We ran optB86b-vdW on r2SCAN geometries on Sn solute in B₂Zr [P6/mmm, no. 191] (rich limits from the elemental reference phases or the onset of spontaneous vacancy formation, neglecting secondary compound phases) (remark: the same calculation in r2SCAN missed its lab check; may not be converged with the cell's size; this route is in doubt) and found that its Q (V_Zr mechanism, equilibrium, Zr-rich, from the most stable site) is 11.26 eV and its B-rich equilibrium activation enthalpy of diffusion via V_Zr, with its most stable site as the zero of energy is 6.82 eV.